First-principles data

According to DFT-PBEsol, Ni<sub>3</sub>MoTi<sub>4</sub> (310) (Cmcm) has a surface energy σ of 2.21 J/m2. According to r2SCAN+rVV10, HgAuSr<sub>2</sub> (Fm-3m) (species: Cd Mg Pd Sr Zn) has an energy given off on taking up solid Cd of 0.32 eV per Cd atom, a first-stage gravimetric Cd uptake capacity of 19.6 %, a −ΔE for reaction with Mg(s) of 0.25 eV per Mg atom, a first-stage gravimetric Mg uptake capacity of 4.2 %, an energy given off on taking up solid Pd of 0.74 eV per Pd atom and a first-stage gravimetric Pd uptake capacity of 18.6 %. According to DFT-r2SCAN, BaBeBF<sub>7</sub> (P2<sub>1</sub>) has an E<sub>f</sub> of -3.60 eV/atom. At the DFT-r2SCAN level, IrFe<sub>3</sub>Y<sub>2</sub> (R-3m) shows a ferromagnetic stabilization energy relative to the lowest competing magnetic order of 129 meV per magnetic atom. At the r2SCAN+U+rVV10 level, Co<sub>2</sub>B<sub>6</sub>O<sub>12</sub>F<sub>3</sub>N (P1) (remark: the magnetic order is undecided) shows a magnetic moment per atom of 0.25 μB per atom. At the r2SCAN+U+rVV10 level, V<sub>2</sub>O<sub>5</sub> (P4/nmm) shows a volumetric mass density of 3.44 g cm⁻³. In experiments on V2O5 (Pmmn), the density is 3.357 g/cm³. At the DFT-r2SCAN level, Al<sub>4</sub>NiCu<sub>3</sub>Se<sub>8</sub> (P-4) shows a magnetic moment per atom of 0.00 μB per atom. At the DFT-r2SCAN level, Ba2As (R-3m) shows a volumetric mass density of 3.73 g cm⁻³, a cohesive energy per atom of 3.42 eV/atom and a DOS at the Fermi level of 0.284 per eV per atom. According to DFT-r2SCAN, CuNa<sub>2</sub>Sb (100) (Cmcm) has an E<sub>vac</sub> − E<sub>VBM</sub> of 2.54 eV. According to DFT-r2SCAN, Cr<sub>3</sub>V<sub>33</sub>B<sub>16</sub>As<sub>6</sub> (I4) has a shear modulus μ of 187.3 GPa and a modulus of elasticity in tension of 448 GPa. At the r2SCAN+rVV10 level, In<sub>4</sub>As<sub>2</sub>S<sub>3</sub> (Cmc2<sub>1</sub>) shows an atomic volume of 27.8 Å³ per atom. At the r2SCAN+rVV10 level, Sb3SeS3 (P-1) shows an energy per unit area required to peel a layer from the bulk of 19.5 meV/Å², a single-layer E<sub>vac</sub> − E<sub>VBM</sub> (E<sub>vac</sub> − E<sub>F</sub> for a metal) of 4.84 eV, a 2D magnetization M<sub>2D</sub> of a freestanding layer of 0 μB per nm², a computed band gap shift of the free-standing single layer relative to the bulk of 0.00 eV and a vacuum-level shift from one side of a freestanding layer to the other of 0.00 eV. According to r2SCAN+U, SrMnGa2O6 (I41/a) (remark: the magnetic order is undecided) has a magnetic moment per atom of 0.30 μB per atom. At the DFT-r2SCAN level, AlSi (P2<sub>1</sub>/m) shows a magnetic moment per atom of 0.00 μB per atom. According to DFT-r2SCAN, TiNiSi-type NiMnSi has an E<sub>f</sub> of -0.53 eV/atom. At the DFT-HSE06 level, Nb2O2BrF5 (P-1) shows a computed E<sub>gap</sub> of 2.21 eV. According to PBEsol+DMFT at 600 K with a fixed double counting, paramagnetic, Cr<sub>3</sub>Sc<sub>2</sub>Ge<sub>4</sub> (Pnma) (double counting: fixed, bands: pbesol, kelvin: 600) has a paramagnetic DMFT band gap of 0.0 eV, a m*/m<sub>band</sub> (DMFT) of 3.10, a Sommerfeld parameter γ per f.u. in dynamical mean-field theory (DMFT) of 34.5 mJ/(mol K²), a largest persistent on-site moment along one axis in the paramagnetic DMFT solution of 1.81 Bohr magnetons and a highest DMFT-calculated instantaneous local moment along the quantization axis of 2.74 Bohr magnetons. According to DFT-HSE06, ZnGe2(NH3)2(CH3)2SeS3 (P1) has a computed direct gap E<sub>g</sub>^dir of 3.59 eV, a volumetric mass density of 1.68 g cm⁻³ and an E<sub>compound</sub> − E<sub>competing</sub> phases of 17 meV atom⁻¹. According to r2SCAN+rVV10, Nb3MnP4 (Amm2) has a volumetric mass density of 5.94 g cm⁻³, an E<sub>compound</sub> − E<sub>competing</sub> phases of 96 meV atom⁻¹, a cohesive energy per atom of 5.64 eV/atom and a DOS at the Fermi level of 0.26 per eV per atom. At the DFT-r2SCAN level, MoFe<sub>2</sub>O<sub>6</sub> (R3m) shows an E<sub>f</sub> of -1.76 eV/atom. According to DFT-r2SCAN, CoCrErSi<sub>2</sub> (P4/mmm) (remark: 4f moments left out) has a largest site-resolved magnetic moment of 2.75 Bohr magnetons, a μ<sub>0M</sub> of 0.00 T, an abs(P(E<sub>F</sub>)) of 0.00 % and a ferromagnetic stabilization energy relative to the lowest competing magnetic order of -348 meV per magnetic atom. According to DFT-r2SCAN, VBeCsS<sub>3</sub> (P2<sub>1</sub>/m) has an E<sub>f</sub> of -1.31 eV/atom. According to DFT-r2SCAN, the (001) surface of Ti7Mn8Sn5 (I4/m) has a surface energy σ of 1.45 J/m2. According to PBEsol+DMFT at 600 K, ZnTi5N6 (C2/m) has a magnetic-ion character at the poorer band edge in DMFT, set to 0 if gapless or if a wide band determines the gap of 0.00 %.